DFT results

first transition state in the aqueous cleavage of the Ga-O bond of [Ga(OH)3-OSi(OH)3]⁻ (a cluster model of a silicate of Ga) by HCl, 3 further explicit waters, etchant at 1 mol/L, its parts already together, a path on which the metal first binds the new group; at this point: Ga-Cl forms / ωB97M-V/SMD//B3LYP-D4 (remark: the vibrations don't confirm a saddle) / Wiberg bond index of the Ga–O bond to the leaving group 0.61 / IAO partial charge of the central Ga 1.35 e / charge of the departing O atom in the intrinsic atomic orbital basis -1.03 e / Wiberg bond order (WBO) of the forming gallium–chlorine bond 0.08
the first intermediate in the aqueous cleavage of the Ga-O bond of Ga(OH)2(H2O)-OGa(OH)2(H2O) (a cluster model of Ga2O3) by two HF, 3 further explicit waters, etchant at 1 mol/L, its parts already together, a path on which the metal first binds the new group; at this point: with the bond whole and a new group other than water on the metal / ωB97M-V/SMD//B3LYP-D4 / Wiberg bond index of the Ga–O bond to the leaving group 0.52 / IAO partial charge of the central Ga 1.43 e / charge of the departing O atom in the intrinsic atomic orbital basis -0.84 e / Ga-F Wiberg bond order (new bond) 0.58